## TaMo3 (Immm), +3% shear strain between [010] and [001]
HSE06 results
electronic DOS in a window of about ±0.2 eV centered on the Fermi energy: 0.368 states/eV per atom
mean Fermi velocity ⟨v_F⟩: 8.481 10⁵ m/s
strain energy per atom: 7.316 meV per atom
τ: 4.887 GPa

## RhV3Hf2 (#166)
PBEsol results
bulk modulus: 187 GPa